First-principles data

At the PBEsol + Landauer transport level, interstitial F at the Σ3 (111)[1-10] symmetric tilt grain boundary in CsCl-type RuAl (6.49 solute atoms per nm²) (remark: the same calculation in r2SCAN missed its lab check on pure metals' clean boundaries; the functionals differ widely on the added resistance; may not be converged) shows a specific resistance added to the clean boundary's of 0 fΩ m², a specific resistance of 1.50 fΩ m², a mean electron reflection probability of 67.5 % and a Landauer conductance per area of 0.4502 ×10¹⁵ S/m². At the LDA + Landauer transport level, the Mn impurity in the coherent twin boundary (Σ3 [1-10](111) symmetric tilt) of FCC Cu (substituting for Cu, 6.02 solute atoms per nm²) (remark: the same calculation in r2SCAN missed its lab check on pure metals' clean boundaries; the solute hardly binds there; the solute's site lies off the boundary plane; what a magnetic solute adds depends strongly on the functional; may not be converged) shows a specific resistance added to the clean boundary's of 0.3 fΩ m², a specific resistance of 0.325 fΩ m², a mean electron reflection probability of 26.7 % and a Landauer conductance per area of 0.8191 ×10¹⁵ S/m². At the r2SCAN + Landauer transport level, the O-decorated hcp Ru (10 -6 -4 1)/(8 -6 -2 -9) 70° asymmetric GB (lowest arrangement found, 3.97 solute atoms per nm²) (remark: this method missed its lab check on pure metals' clean boundaries; the solute changed the boundary's structure; a lower structure may exist) shows a specific resistance added to the clean boundary's of 0.123 fΩ m², a specific resistance of 0.882 fΩ m², a mean electron reflection probability (incident from the (10 -6 -4 1) grain) of 55.5 %, a mean electron reflection probability (incident from the (8 -6 -2 -9) grain) of 60.9 % and a Landauer conductance per area of 0.6596 ×10¹⁵ S/m². According to LAK + Landauer transport, Ti substituting for Mo at the (112)[1-10] symmetric tilt grain boundary in C11b MoSi2 (1.22 solute atoms per nm²) (remark: the same calculation in r2SCAN missed its lab check on pure metals' clean boundaries; may not be converged; sensitive to the cell, as the crystal has few channels) has a specific resistance added to the clean boundary's of 24.0 fΩ m², a specific resistance of 40.3 fΩ m², a mean electron reflection probability of 82.4 % and a Landauer conductance per area of 0.02043 ×10¹⁵ S/m².